[PBE] RuSi2 (space group Fm-3m): lowest optical-branch frequency at the BZ center (negative for an imaginary mode) = 248.2 cm-1